Computed values

Formula; System; Functional; Remark; Result
hydroxylated (101) face of α-cristobalite (SiO₂) bearing 4.9 Q³ silanols per nm²; etch step (*O)3SiH + HF(g) → (*O)2SiHF + *OH (HF breaking the Si-O back bond), in-plane cell area of 1.63 nm²; transition-state theory on HSE06-D3(BJ)//r2SCAN+rVV10 with a CCSD(T) cluster correction; r2SCAN+rVV10 missed its lab check on barriers; "log10 of the elementary-step rate per free surface site in s⁻¹ from the gas at p = 1 Torr and T = 250 °C -7.3; log10 of the elementary-step rate per free surface site in s⁻¹ from the gas at p = 1 Torr and T = 600 °C -3.3; log10 k (k in s⁻¹, reaction from the adsorbed state, 25 °C) -14.7; log10 k (k in s⁻¹, reaction from the adsorbed state, 250 °C) -3.1; log10 k (k in s⁻¹, reaction from the adsorbed state, 600 °C) 3.0"
Si(111) whose top-layer Si atoms each carry one H; etch step (*Si)GeH2(OH) + HF(g) → *SiH + GeH2F(OH)(g) (HF breaking the last Ge-Si back bond), cell area 1.15 nm²; transition-state theory on HSE06-D3(BJ)//r2SCAN+rVV10; r2SCAN+rVV10 missed its lab check on barriers; "log10 of the gas-surface reaction rate per open site in s⁻¹ at 1 Torr and 25 °C, gas phase as the initial state -23.1; log10 of the gas-surface reaction rate per open site in s⁻¹ at 1 Torr and 250 °C, gas phase as the initial state -12.1; log10 of the gas-surface reaction rate per open site in s⁻¹ at 1 Torr and 600 °C, gas phase as the initial state -6.1; log10 of the surface reaction rate constant in s⁻¹ at 25 °C, from the adsorbed state -21.1; log10 of the surface reaction rate constant in s⁻¹ at 250 °C, from the adsorbed state -6.7; log10 of the surface reaction rate constant in s⁻¹ at 600 °C, from the adsorbed state 1.0"
clean Si₀.₅Ge₀.₅(001)-(2×1) strained to Si (−2.0%); reaction GeH4(g) → GeH3* + H* (dissociative adsorption) at the two atoms of one dimer (bare Si and bare Si), surface supercell of 2.36 nm²; transition-state theory on RPBE//r2SCAN+rVV10; "r2SCAN+rVV10 missed its lab check on barriers; one random arrangement of the alloy"; "common logarithm of the barrier-crossing frequency per free site, in s⁻¹, from the gas at 1 Torr and 400 °C -1.0; common logarithm of the barrier-crossing frequency per free site, in s⁻¹, from the gas at 1 Torr and 600 °C -0.1; common logarithm of the barrier-crossing frequency per free site, in s⁻¹, from the gas at 1 Torr and 800 °C 0.6; common logarithm of the barrier-crossing frequency per free site, in s⁻¹, from the gas at 1 Torr and 1000 °C 1.0"